Calculated properties

Task: estimate the GFN1-xTB (tight binding) result for ordered CoGe$_{0.25}$Si$_{0.75}$ [R3] ([11-20] axis strained uniaxially by +1%).
Answer: E(ε) − E(0) 0.699 meV per atom and σ$_{uniaxial}$ (tensile > 0) 1.898 GPa

Q: What does PBE+D3(BJ) give for CdHgZnS3 [P3m1] (+2% biaxial strain in the (0001) plane, other dimensions held)?
A: The E(ε) − E(0) is 7.355 meV per atom and the mean in-plane stress (negative in compression) is 2.510 GPa.

Task: estimate the DFT (PBE) result for Sn2GeSi [Pm] (-2% uniaxial strain along [001]).
Answer: E(ε) − E(0) 3.841 meV per atom and σ$_{uniaxial}$ (tensile > 0) -2.048 GPa

Task: estimate the rigid-ion Morse (force field) result for MgZn$_2$O$_3$ [P3m1] ([1-100] axis strained uniaxially by -2%).
Answer: E(ε) − E(0) 1.397 meV per atom and σ$_{uniaxial}$ (tensile > 0) -1.859 GPa

Task: estimate the r²SCAN+D4 result for AgIn [P4/mmm] (biaxially strained by +2.4% in the (001) plane) (remark: doubtful).
Answer: E(ε) − E(0) 7.783 meV per atom

Task: estimate the GFN1-xTB (tight binding) result for ordered AlP$_{0.6}$As$_{0.4}$ [I-4m2] (under biaxial strain of -2.25% in the (110) plane, other dimensions fixed).
Answer: E(ε) − E(0) 10.97 meV per atom and mean in-plane stress (negative in compression) -3.841 GPa

Task: estimate the PET-OMAD-S (machine-learned potential) result for InGaAl2O6 [R3] (+2% uniaxial strain along [0001], other dimensions held).
Answer: E(ε) − E(0) 3.945 meV per atom and σ$_{uniaxial}$ (tensile > 0) 6.308 GPa

Task: estimate the PET-MAD-S 1.6 (machine-learned potential) result for SrMgS2 [R-3m] (+1% uniaxial strain along [11-20]).
Answer: E(ε) − E(0) 0.529 meV per atom and σ$_{uniaxial}$ (tensile > 0) 0.792 GPa

Q: What does SevenNet-l3i5 (machine-learned potential) give for Pb$_8$S$_2$Se$_3$Te$_3$ [Pmm2] ([001] axis strained uniaxially by -1%)?
A: The E(ε) − E(0) is 0.565 meV per atom and the σ$_{uniaxial}$ (tensile > 0) is -0.584 GPa.

Task: estimate the DFT (LDA) result for a sheet of WMoS4 (+4% biaxial strain in its plane).
Answer: E(ε) − E(0) 47.00 meV per atom and average in-plane stress (tensile positive) 6.382 N/m

Task: estimate the DFT (PBEsol) result for AuPb$_4$ [Ccce] ([100], [001] shear strain component = +1.8%) (remark: doubtful).
Answer: E(ε) − E(0) 0.354 meV per atom

Task: estimate the PET-OMAD-S+D3(BJ) (machine-learned potential) result for HfSnS$_4$ [P3m1] ([1-100], [11-20] shear strain component = +0.75%).
Answer: E(ε) − E(0) 0.192 meV per atom and tangential stress 0.394 GPa